Calculated properties

PBEsol ΔSCF on r2SCAN+rVV10 geometries gives an O atom (bonded to C, and to 4 Mg of the surface) of intact adsorbed Mo(CO)6 on bare, unpassivated (100) MgO (adsorbed at a surface density of 0.71 × 10¹⁴ per cm²) (remark: its lab check passed, but had no case like this; a bond of the surface opens) an O 1s binding energy (referenced to the vacuum level of the adsorbate-free surface, calibrated to one measured line) of 536.18 eV and an O 1s BE shift from the substrate signal of 2.14 eV. r2SCAN ΔSCF on r2SCAN+rVV10 geometries predicts that an O atom (bonded to C, and to Ga of the surface) of intact adsorbed acetylacetone (enol) on bare β-Ga₂O₃ (010) surface (adsorbed at a surface density of 0.73 × 10¹⁴ per cm²) (remark: its lab check passed, but had no case like this; the surface is metastable, as it has a lower form; at best metastable, as a reacted form is lower; a bond of the surface opens) has an O 1s binding energy (referenced to the vacuum level of the adsorbate-free surface, calibrated to one measured line) of 537.76 eV, an O 1s BE shift from the substrate signal of 1.42 eV, an O 1s initial-state shift vs. the substrate line of 0.82 eV and an O 1s XPS shift due to final-state effects, measured from the substrate's own peak of 0.60 eV. HSE06 ΔSCF on r2SCAN+rVV10 geometries predicts that a surface O atom (bonded to Si, and to Si of the adsorbate; level with the adsorbate-free surface's top heavy atom) beside the adsorbed product of the step O-H* + Si2Cl6 → O-Si(SiCl3)Cl2* + HCl (SiCl3 = trichlorosilyl) on (OH + H)/Si₀.₅Ge₀.₅(100) (Si–OH and Ge–H on each dimer, alternate sides of the row) (adsorbed at a surface density of 0.82 × 10¹⁴ per cm²) (remark: its lab check passed, but had no case like this; one random arrangement of the alloy; the product may have lower forms) has an O 1s binding energy (referenced to the vacuum level of the adsorbate-free surface, calibrated to one measured line) of 536.42 eV. HSE06 ΔSCF on r2SCAN+rVV10 geometries gives a surface O atom (bonded to Si, and to P of the adsorbate; 0.1 Å above the adsorbate-free surface's top heavy atom) beside the adsorbed product of the step O-H* + PO(OMe)3 → O-PO(OMe)2* + MeOH on α-cristobalite SiO2(101) with 4.9 single silanols per nm² (coverage 0.61 per nm²) (remark: its lab check passed, but had no case like this; the product may have lower forms) an O 1s binding energy (referenced to the vacuum level of the adsorbate-free surface, calibrated to one measured line) of 538.93 eV and an O 1s BE shift from the substrate signal of 0.98 eV. PBEsol ΔSCF on r2SCAN+rVV10 geometries gives an O atom (in C9H21O3Ti; bonded to C and Ti, and to Hf of the surface) of the adsorbed product of the step O-H* + Ti(OiPr)4 → O-Ti(OiPr)3* + iPrOH on OH-terminated amorphous HfO₂ (6.7 OH nm⁻²) (adsorbed at a surface density of 0.84 × 10¹⁴ per cm²) (remark: its lab check passed, but had no case like this; one small patch, and a learned potential made the glass; the product may have lower forms) an O 1s binding energy (referenced to the vacuum level of the adsorbate-free surface, calibrated to one measured line) of 535.61 eV and an O 1s BE shift from the substrate signal of 1.10 eV. PBEsol ΔSCF on r2SCAN+rVV10 geometries predicts that a surface O atom (bonded to H and 2 Zr, and to Al of the adsorbate; level with the adsorbate-free surface's top heavy atom) beside the adsorbed product of the step O-H* + AlMe2(OiPr) → O-AlMe(OiPr)* + CH4 on hydroxylated monoclinic ZrO2(001), with 7.5 bridging OH per nm² (coverage 0.93 per nm²) (remark: its lab check passed, but had no case like this; the product may have lower forms) has an O 1s binding energy (referenced to the vacuum level of the adsorbate-free surface, calibrated to one measured line) of 536.90 eV and an O 1s BE shift from the substrate signal of 1.77 eV. PBEsol ΔSCF on r2SCAN+rVV10 geometries predicts that an O atom (bonded to C, and to Ir of the surface) of intact adsorbed Co(CO)3(NO) on Ir(111) surface with a 1/4 ML (2×2) oxygen overlayer in fcc hollow sites (adsorbed at a surface density of 0.98 × 10¹⁴ per cm²) (remark: its lab check passed, but had no case like this; partly dissociated, with a bond stretched by over 18%; at best metastable, as a reacted form is lower) has a binding energy of the O 1s photoemission line (zero at the Fermi level, calibrated using one measured line) of 530.83 eV. PBEsol ΔSCF on r2SCAN+rVV10 geometries predicts that a surface O atom (bonded to H and Zn, and to In of the adsorbate; donating an H bond to O; 0.5 Å above the adsorbate-free surface's top heavy atom) beside the adsorbed product of the step O-InMe(dmp)* + H2O → O-In(OH)(dmp)* + CH4 (earlier: InMe2(dmp) binds at O-H and loses Me as CH4; dmp = 3-dimethylaminopropyl) on hydroxylated wurtzite ZnO(0001), with 5.6 bridging OH per nm² (coverage 0.92 per nm²) (remark: its lab check passed, but had no case like this; the slab has an unscreened polarization field; the slab's own field lowers the top's lines by roughly 0.2 eV against the substrate's; the product may have lower forms) has an O 1s binding energy (referenced to the vacuum level of the adsorbate-free surface, calibrated to one measured line) of 534.11 eV and an O 1s BE shift from the substrate signal of 0.58 eV. PBEsol ΔSCF on r2SCAN+rVV10 geometries gives an O atom (in C5H7O2; bonded to C, and to Al of the surface; accepting an H bond from O; O-C 1.28 Å, O-surface Al 1.99 Å) of reacted acetylacetone (enol) (split into C5H7O2 (on Al) and H (on O)) on hydroxylated α-Al₂O₃(1-102) (4.1 terminal OH/nm², 4.1 bridging OH/nm²) (adsorbed at a surface density of 0.82 × 10¹⁴ per cm²) (remark: other products may be lower) an O 1s binding energy (referenced to the vacuum level of the adsorbate-free surface, calibrated to one measured line) of 537.30 eV and an O 1s BE shift from the substrate signal of 1.44 eV. HSE06 ΔSCF on r2SCAN+rVV10 geometries predicts that a surface O atom (bonded to 2 Sn, and to Sn of the adsorbate; 0.7 Å below the adsorbate-free surface's top heavy atom) beside the adsorbed product of the step O-H* + O-Sn(NMe2)3* → (O)2Sn(NMe2)2* + HNMe2 (earlier: Sn(NMe2)4 binds at O-H and loses NMe2 as HNMe2) on hydroxylated rutile SnO2(110), with 4.7 terminal OH and 4.7 bridging OH per nm² (coverage 0.78 per nm²) (remark: its lab check passed, but had no case like this; the product may have lower forms) has an O 1s binding energy (referenced to the vacuum level of the adsorbate-free surface, calibrated to one measured line) of 536.55 eV and an O 1s BE shift from the substrate signal of 0.51 eV. PBEsol ΔSCF on r2SCAN+rVV10 geometries gives an O atom (in C5MoO5; bonded to C; O-C 1.16 Å; one of 3 alike) of reacted Mo(CO)6 (split into C5MoO5 (on Pt) and CO (on Pt)) on uncovered (111) face of platinum (adsorbed at a surface density of 0.94 × 10¹⁴ per cm²) (remark: its lab check passed, but had no case like this; other products may be lower) a binding energy of the O 1s photoemission line (zero at the Fermi level, calibrated using one measured line) of 531.06 eV. r2SCAN ΔSCF on r2SCAN+rVV10 geometries predicts that an O atom (in CH2O; bonded to C, and to 2 Al of the surface) of the adsorbed product of the step OMe* → H2C=O* + H* (earlier: OMe is adsorbed alone) on uncovered (111) face of aluminum (adsorbed at a surface density of 0.91 × 10¹⁴ per cm²) (remark: its lab check passed, but had no case like this; the product may have lower forms) has a binding energy of the O 1s photoemission line (zero at the Fermi level, calibrated using one measured line) of 531.89 eV. HSE06 ΔSCF on r2SCAN+rVV10 geometries predicts that an O atom (in CH3O3S, which has no bond to the surface; bonded to S; accepting an H bond from N, accepting an H bond from O; one of 3 alike) of reacted MeSO3H (split into CH3O3S (with no bond to the surface) and H (on N)) on amorphous Si₂N₂O surface with NH₂, OH and NH densities of 1.7, 3.4 and 3.4 nm⁻², respectively (adsorbed at a surface density of 0.85 × 10¹⁴ per cm²) (remark: its lab check passed, but had no case like this; one small patch, and a learned potential made the glass; the surface is metastable, as it has a lower form; other products may be lower) has an O 1s binding energy (referenced to the vacuum level of the adsorbate-free surface, calibrated to one measured line) of 536.16 eV and an O 1s BE shift from the substrate signal of -0.16 eV. HSE06 ΔSCF on r2SCAN+rVV10 geometries gives a surface O atom (bonded to H and 2 La, and to Si of the adsorbate; donating an H bond to Cl; 0.3 Å above the adsorbate-free surface's top heavy atom; one of 2 alike) beside reacted SiH2Cl2 (split into SiH2 (on O) and 2 × Cl (on La)) on hydroxylated (0001) slab of hexagonal La₂O₃ (OH coverage: 10.0 nm⁻²) (adsorbed at a surface density of 0.83 × 10¹⁴ per cm²) (remark: its lab check passed, but had no case like this; one of several forms of this termination; the surface is metastable, as it has a lower form; other products may be lower; a little less sure, as it converged slowly) an O 1s binding energy (referenced to the vacuum level of the adsorbate-free surface, calibrated to one measured line) of 536.53 eV. PBEsol ΔSCF on r2SCAN+rVV10 geometries predicts that an O atom (bonded to C, and to Pd of the surface) of intact adsorbed Mo(CO)6 on uncovered (111) face of palladium (adsorbed at a surface density of 0.95 × 10¹⁴ per cm²) (remark: its lab check passed, but had no case like this; at best metastable, as a reacted form is lower) has a binding energy of the O 1s photoemission line (zero at the Fermi level, calibrated using one measured line) of 530.86 eV. PBEsol ΔSCF on r2SCAN+rVV10 geometries predicts that an O atom (bonded to H and C) of intact adsorbed acetic acid on bare Cu(100) (coverage 0.99 per nm²) has a binding energy of the O 1s photoemission line (zero at the Fermi level, calibrated using one measured line) of 533.57 eV. r2SCAN ΔSCF on r2SCAN+rVV10 geometries gives an O atom (bonded to C, and to Co of the surface; one of 3 alike) of intact adsorbed W(CO)6 on bare Co(0001) (coverage 1.19 per nm²) (remark: its lab check passed, but had no case like this; at best metastable, as a reacted form is lower) a binding energy of the O 1s photoemission line (zero at the Fermi level, calibrated using one measured line) of 531.28 eV. r2SCAN ΔSCF on r2SCAN+rVV10 geometries gives an O atom (bonded to C, and to W of the surface) of intact adsorbed W(CO)6 on uncovered (110) face of tungsten (adsorbed at a surface density of 0.88 × 10¹⁴ per cm²) (remark: its lab check passed, but had no case like this; partly dissociated, with a bond stretched by over 18%; at best metastable, as a reacted form is lower) a binding energy of the O 1s photoemission line (zero at the Fermi level, calibrated using one measured line) of 531.02 eV. HSE06 ΔSCF on r2SCAN+rVV10 geometries gives a surface O atom (bonded to H and Ge, and to Al of the adsorbate; level with the adsorbate-free surface's top heavy atom) beside the adsorbed product of the step O-H* + AlCl3 → O-AlCl2* + HCl on Ge(100)-(2×1) with one OH and one H coadsorbed on each dimer in a non-alternating arrangement along the row (adsorbed at a surface density of 0.78 × 10¹⁴ per cm²) (remark: its lab check passed, but had no case like this; the product may have lower forms) an O 1s binding energy (referenced to the vacuum level of the adsorbate-free surface, calibrated to one measured line) of 537.62 eV. HSE06 ΔSCF on r2SCAN+rVV10 geometries predicts that an O atom (in C2H7O3Ti; bonded to H and Ti; accepting an H bond from O, donating an H bond to O) of the adsorbed product of the step O-Ti(OMe)3* + H2O → O-Ti(OH)(OMe)2* + MeOH (earlier: Ti(OMe)4 monomer binds at O-H and loses OMe as MeOH) on TiO₂(001) (anatase, hydroxylated, terminal OH at 4.7 nm⁻²) (adsorbed at a surface density of 0.78 × 10¹⁴ per cm²) (remark: its lab check passed, but had no case like this; the real surface's full reconstruction is left out; the product may have lower forms) has an O 1s binding energy (referenced to the vacuum level of the adsorbate-free surface, calibrated to one measured line) of 536.76 eV and an O 1s BE shift from the substrate signal of 1.00 eV. PBEsol ΔSCF on r2SCAN+rVV10 geometries gives a surface O atom (bonded to Zn and Ga, and to Al of the adsorbate; 1.0 Å below the adsorbate-free surface's top heavy atom) beside the adsorbed product of the step O-H* + O-AlMe(OiPr)* → (O)2Al(OiPr)* + CH4 (earlier: AlMe2(OiPr) monomer binds at O-H and loses Me as CH4) on OH-terminated amorphous InGaZnO₄ (6.9 OH nm⁻²) (adsorbed at a surface density of 0.86 × 10¹⁴ per cm²) (remark: its lab check passed, but had no case like this; one small patch, and a learned potential made the glass; the surface is metastable, as it has a lower form; the product may have lower forms) an O 1s binding energy (referenced to the vacuum level of the adsorbate-free surface, calibrated to one measured line) of 535.43 eV and an O 1s BE shift from the substrate signal of 0.78 eV. PBEsol ΔSCF on r2SCAN+rVV10 geometries predicts that an O atom (bonded to C and Ru, and to Ru of the surface; O-C 1.39 Å, O-Ru 2.08 Å, O-surface Ru 2.04 Å) of intact adsorbed Ru(acac)3 on uncovered (0001) face of ruthenium (adsorbed at a surface density of 0.63 × 10¹⁴ per cm²) (remark: its lab check passed, but had no case like this; partly dissociated, with a bond stretched by over 18%) has a binding energy of the O 1s photoemission line (zero at the Fermi level, calibrated using one measured line) of 531.45 eV. HSE06 ΔSCF on r2SCAN+rVV10 geometries predicts that a surface O atom (bonded to H and 3 Y; 0.2 Å above the adsorbate-free surface's top heavy atom) beside reacted HCOOH (split into CHO2 (on Y) and H (on O)) on bare (111) surface of cubic bixbyite Y₂O₃ (adsorbed at a surface density of 0.52 × 10¹⁴ per cm²) (remark: its lab check passed, but had no case like this; other products may be lower) has an O 1s binding energy (referenced to the vacuum level of the adsorbate-free surface, calibrated to one measured line) of 536.50 eV and an O 1s BE shift from the substrate signal of 2.75 eV.